Simulation summary

formula & functional & result \\
\hline
four-coordinate vacancy in ZrO2 at a relative chemical potential Δμ(O) of −2 eV & DFT-HSE06 & ionic relaxation energy for the first excess electron 1.18 eV; optical depth of the first trapped electron 3.24 eV; effective Hubbard U of the defect 0.373 eV; EB 0.000 eV \\
threefold-coordinated oxygen vacancy adjacent to La in HfO2 at Δμ(O) = −4.5 eV & DFT-HSE06 & ionic relaxation energy for the first excess electron 1.06 eV; optical depth of the first trapped electron 3.06 eV; EB 1.04 eV \\